CaZnSSe in P-4m2 by WC (remark: doubtful) -> hole mass (harmonic mean over directions) 1.363 m_e
As2 Ga2 In3 P3 in R3m, #160 by HLE17 (remark: doubtful: the gap is so narrow that the bands may be inverted) -> hole mass (harmonic mean over directions) 0.121 m_e
YMoN3 in Pmc21 by DFT (LDA) -> hole mass (harmonic mean over directions) 1.132 m_e
Mg3GeSe4 in I-42m by DFT-PBEsol -> hole mass (harmonic mean over directions) 0.732 m_e, elastic constant C11 53.41 GPa, elastic constant C12 41.36 GPa, elastic constant C13 41.21 GPa, elastic constant C33 53.76 GPa
Mg1 P3 Sb1 Si2 Zn1 in P1, #1 by N12 -> hole mass (harmonic mean over directions) 0.290 m_e, energy of mixing from MgZnSi2P4 and MgZnSi2Sb4 in the I-4 structure 38.26 meV/atom
Li3BiS4 in I-42m by DFT-r2SCAN (remark: doubtful: two programs disagree under PBEsol) -> hole mass (harmonic mean over directions) 0.671 m_e
Ga2 Mg1 Se4 in I4̄2m, #121 by HLE16 -> hole mass (harmonic mean over directions) 1.058 m_e
Pt4 Si1 Sn3 Ti4 in P4̄3m, #215 by DFT-r2SCAN -> hole mass (harmonic mean over directions) 0.688 m_e, shear modulus (Hill average) 66.33 GPa, Young's modulus (Hill average) 174.5 GPa, highest zone-centre vibration of the computed cell 318.7 cm⁻¹, energy of mixing from TiPtSn and TiPtSi in the F-43m structure 14.70 meV/atom, Poisson's ratio (Hill average) 0.316
Cu2 Sr1 Te2 in I4/mmm, #139 by DFT-PBEsol (remark: doubtful: the gap is so narrow that the bands may be inverted) -> hole mass (harmonic mean over directions) 0.415 m_e
ordered AlP₀.₂₅As₀.₇₅ in P4̄m2, #115 by DFT-PBEsol -> hole mass (harmonic mean over directions) 0.280 m_e, shear modulus (Hill average) 40.90 GPa, Young's modulus (Hill average) 104.0 GPa, elastic constant C11 138.7 GPa, elastic constant C12 31.77 GPa
K2CuIrH6 in P-3m1 by TASK (remark: doubtful) -> hole mass (harmonic mean over directions) 2.937 m_e
Mg1 P4 Si2 Zn1 in Cm, #8 by vdW-DF2 (remark: doubtful) -> hole mass (harmonic mean over directions) 0.294 m_e
C3 N1 Sc1 Sn3 in Pm, #6 by DFT-r2SCAN -> hole mass (harmonic mean over directions) 0.331 m_e
CaHgAsCl in R-3m by r2SCAN+D4 (remark: doubtful: the gap is so narrow that the bands may be inverted) -> hole mass (harmonic mean over directions) 0.220 m_e
Cd2 Mg2 S1 Se3 in Amm2, #38 by DFT-r2SCAN -> hole mass (harmonic mean over directions) 0.451 m_e
O2 Pb1 Sr1 in Pmc2₁, #26 by rVV10 -> hole mass (harmonic mean over directions) 0.305 m_e, highest zone-centre vibration of the computed cell 289.9 cm⁻¹
Br4 Cd1 Rb2 in I4/mmm, #139 by r2SCAN+rVV10 (remark: doubtful) -> hole mass (harmonic mean over directions) 1.087 m_e
ordered Na₁.₇₅Li₀.₂₅O in P4̄3m, #215 by DFT (LDA) (remark: doubtful) -> hole mass (harmonic mean over directions) 5.056 m_e
KLiO in P4/nmm by DFT-HSE06 (remark: doubtful) -> hole mass (harmonic mean over directions) 1.944 m_e
ScLiO2 in P63/mmc by DFT-PBEsol -> hole mass (harmonic mean over directions) 1.121 m_e
Hg1 Li1 Nb1 Pt1 in F4̄3m, #216 by rSCAN -> hole mass (harmonic mean over directions) 0.296 m_e
Ba2 Ca2 Ge1 Se8 Si1 in Pm, #6 by DFT-PBEsol -> hole mass (harmonic mean over directions) 0.461 m_e
Ca3 O4 Zn1 in Cmmm, #65 by DFT-r2SCAN (remark: doubtful) -> hole mass (harmonic mean over directions) 1.229 m_e
Be2 Hg1 S4 Zn1 in P4̄2m, #111 by DFT-r2SCAN -> hole mass (harmonic mean over directions) 0.440 m_e
C1 N1 Na1 O1 in R3m, #160, at 10 GPa by DFT-r2SCAN -> hole mass (harmonic mean over directions) 1.781 m_e
I1 Li1 Mg1 Se1 in R3m, #160 by r2SCAN-L -> hole mass (harmonic mean over directions) 0.736 m_e
H2 La2 S1 Se1 Te2 in Pm, #6 by N12-SX (remark: doubtful) -> hole mass (harmonic mean over directions) 0.686 m_e
Cs5AuS2Se in P4/mmm by HLE16 (remark: doubtful) -> hole mass (harmonic mean over directions) 8.313 m_e
Al7 N3 Sb4 in R3, #146 by v2-sregTM -> hole mass (harmonic mean over directions) 0.915 m_e
SrCaNCl in P-3m1 by r2SCAN+rVV10+SOC (remark: doubtful) -> hole mass (harmonic mean over directions) 4.452 m_e
Hf1 S3 Se5 Sn3 in P3m1, #156 by MGGAC -> hole mass (harmonic mean over directions) 0.641 m_e
Cd1 Ge1 O6 Te1 in P312, #149 by DFT (LDA) (remark: doubtful) -> hole mass (harmonic mean over directions) 1.198 m_e